Crystal, Space group, System, Theory, Remark, Result
LiAuS₂, C2/m, "(1 0 0) facet, 16.8 Å thick film", DFT-HSE06, doubtful: two programs disagree under PBEsol, average distance from each atom to its closest neighbor 2.392 angstrom; minimum interatomic distance 2.350 angstrom
NaAgN2O4, Fdd2, "(100) surface, 5.8 Å film", DFT-PBEsol, -, average distance from each atom to its closest neighbor 1.497 angstrom